Simulation summary

Within PBEsol, trigonal ordered Sc₀.₂₅In₀.₃₇₅Ga₀.₃₇₅N in P3m1 is found to have a formation enthalpy of -0.60 eV per atom.
trigonal Nb₃AlC₂N₂ in P3m1 was studied in HSE06 (remark: doubtful: it includes the strain energy of another functional's geometry), where its formation enthalpy equals -0.48 eV per atom.